Computed values

compound & symmetry & theory & computed minimum direct band gap [eV] & computed SOC-corrected band gap [eV] \\
\hline
Lu2Hf2O7 & C2/m & HSE06 hybrid DFT & 5.97 & 5.75 \\